First-principles data

Pd2Ni5Cr (I4/mmm)
functional: r2SCAN
CIELAB lightness L*: 87
color coordinate a*: 0.00
CIE 1976 b* coordinate: 4
chroma in the CIE L*a*b* colour space: 4

Mg2Ni3Sn2 (R3m)
functional: r2SCAN
number of electrons in occupied 3d states per Ni atom: 9.0
centroid of the occupied Ni 3d PDOS (EF = 0): -1.94 eV
number of electrons in occupied 5s states per Sn atom: 1.6
centroid of the occupied Sn 5s PDOS (EF = 0): -8.21 eV
number of electrons in occupied 5p states per Sn atom: 3.5
centroid of the occupied Sn 5p PDOS (EF = 0): -3.55 eV